First-principles data

Within HSE06, Ag$_{\mathrm{Al}}$ in 2H-AlN (charge +1, spin 3/2, about C3v symmetry, nucleus: Al with 4 N at 1.87 to 1.89 Å, 3.17 Å from the atom with the most spin, mean of 6 alike) (remark: the isotropic part lacks core polarization) is found to have an aluminum-27 A-tensor principal value closest to zero of -4.76 MHz, a ²⁷Al principal hyperfine constant A$_{ii}$ (middle in magnitude) of -5.95 MHz and a principal ²⁷Al hyperfine coupling of largest magnitude of -6.11 MHz.